Calculations on a Zn atom (bonded to 3 O; to 4 O without the defect; 3.09 Å from the defect) at an O vacancy (charge +2; the missing O was bonded to 1 In, 1 Ga and 1 Zn; nearest metals In at 1.8 Å, Zn at 2.1 Å, Ga at 2.5 Å, Zn at 2.8 Å and Zn at 3.1 Å) in amorphous InGaZnO4 of low density (5.24 g/cm³) with HSE06 on r2SCAN geometries (remark: such values missed their lab check; a learned potential made the glass; includes a lasting rearrangement of the glass) yield a ⁶⁷Zn C_Q of 48.3 MHz.